Computed values

| formula | system | method | remark | log₁₀ of the ratio of uptake rates, H-covered Co to SiO$_2$, at 150 °C |
|---|---|---|---|---|
| 1 ML fcc-hollow H on Co(0001) versus amorphous SiO$_2$ terminated by 4.1 OH per nm² | initial uptake of tricarbonyl(trimethylenemethane)ruthenium with no inhibitor, under 10 Pa of precursor | transition-state theory on rev-vdW-DF2//r²SCAN+rVV10 (no better than guessing on published processes) | this method missed its lab check on sticking probabilities; first steps on ideal surfaces, not a film's selectivity; one patch of a glass that a learned potential made; the reference surface relaxed to a lower form; the slab has a lower form; this approach missed its lab check on selectivity; uptake on H-covered Co may be too low | -18.8 |